{"formula": "Hf₃TaC₄ (hafnium tantalum carbide)", "sg": "Cmmm, no. 65", "xc": "HSE06", "energy of formation [eV per atom]": -1.0}
{"formula": "YNi3Cu2", "sg": "P6/mmm", "case": "+1.5% biaxial strain in the (0001) plane", "xc": "MACE-MPA-0 (machine-learned potential)", "lowest optical phonon at the zone centre (negative if imaginary) [cm⁻¹]": 60.68}